Computed values

triclinic Ag24F48Mg7Sn in P-1 / r2SCAN (remark: the magnetic order is undecided) / magnetic moment per atom: 0.07 μB/atom
monoclinic As2K4Se5 in Cm / r2SCAN / magnetic moment per atom: 0.00 μB/atom
monoclinic Hf12O32Sn3Ta in C2 / r2SCAN (remark: the magnetic order is undecided) / magnetic moment per atom: 0.02 μB/atom
BaSb2B2O7 in R32 / r2SCAN+rVV10 / magnetic moment per atom: 0.00 μB/atom
double perovskite Ba2NbO6Sc in Fm-3m / r2SCAN+rVV10 / magnetic moment per atom: 0.00 μB/atom
monoclinic Ba2N5W2 in C2/m / HSE06+D3 / magnetic moment per atom: 0.00 μB/atom
Hf2GaC in P63/mmc / PBEsol / magnetic moment per atom: 0.00 μB/atom
monoclinic La3Mg3Ni2 in C2/m / r2SCAN / magnetic moment per atom: 0.00 μB/atom
orthorhombic In3La2Rh4 in Cmce / r2SCAN / magnetic moment per atom: 0.00 μB/atom
2H-NbSe2 in P63/mmc / r2SCAN+rVV10 (remark: the magnetic order is undecided) / magnetic moment per atom: 0.29 μB/atom
YAgW2O8 in C2/m / r2SCAN+rVV10 / magnetic moment per atom: 0.00 μB/atom
Cu3Au-type InPt3 / r2SCAN / magnetic moment per atom: 0.00 μB/atom
Ba2Rh2Pb in C2/c / r2SCAN / magnetic moment per atom: 0.00 μB/atom
trigonal ordered Hg0.8Cd0.2S in P3m1 / HSE06+D3 / magnetic moment per atom: 0.00 μB/atom
La2Pt4AlSi3 in P-4m2 / r2SCAN / magnetic moment per atom: 0.00 μB/atom
trigonal NaNb6Se8 in P-3 / r2SCAN+rVV10 / magnetic moment per atom: 0.00 μB/atom
tetradymite-type Hf2PTe2 in R-3m / r2SCAN+rVV10 / magnetic moment per atom: 0.00 μB/atom
triclinic P2PtSi3 in P1 / r2SCAN+rVV10 / magnetic moment per atom: 0.00 μB/atom
Pb3SnTe4 in Pm-3m / HSEsol / magnetic moment per atom: 0.00 μB/atom
monoclinic CdS3Zn2 in Cc / HSE06 / magnetic moment per atom: 0.00 μB/atom
orthorhombic Rh5Sc6 in Immm / r2SCAN / magnetic moment per atom: 0.00 μB/atom
KCa26O27 in Fm-3m / r2SCAN / magnetic moment per atom: 0.00 μB/atom
cubic ordered PbZr0.125Ti0.875O3 in Pm-3m / HSE06 / magnetic moment per atom: 0.00 μB/atom
monoclinic Al3N4Y in Cm / r2SCAN+rVV10 / magnetic moment per atom: 0.00 μB/atom